DFT results

* bare CoSi2(111), ending in a Si-Co-Si trilayer, surface Si atom (bonded to 3 Co and 3 Si, and to Cl of the adsorbate; 0.1 Å below the adsorbate-free surface's top heavy atom; one of 2 alike) beside reacted NbCl5 (split into Cl3Nb (on Co and Si) and 2 × Cl (on Si)), coverage 0.91 per nm²: r²SCAN on r²SCAN+rVV10 geometries (remark: other products may be lower) Bader charge of Si (ground state) 0.99 e, Bader charge of Si (with the core hole, counting its charge) 0.07 e
* beta-Si3N4 (10-10) (clean surface), Si atom (bonded to 3 C and Cl) of intact adsorbed SiMe3Cl, coverage 0.76 per nm²: r²SCAN on r²SCAN+rVV10 geometries (remark: at best metastable, as a reacted form is lower) Bader charge of Si (ground state) 2.75 e, Bader charge of Si (with the core hole, counting its charge) 1.72 e, adsorbate's gain of Bader electrons with the core hole (which overstates the charge transfer) 0.14